As measured, Mg0.4Zn0.6O (alloy, wurtzite, P63mc) has an optical gap of 4.35 eV (film, 298 K, approximate, excitonic absorption edge, barrier layers, optical transmittance). At the mBJ level, ordered Mg0.4Zn0.6O in Imm2 (-3% (010) biaxial strain) shows a theoretical Eg (direct) of 3.225 eV. According to HSE06@PBE, Mo4SSe7 in P3m1 (+1% biaxial strain in the (0001) plane) has a theoretical Eg (direct) of 1.488 eV.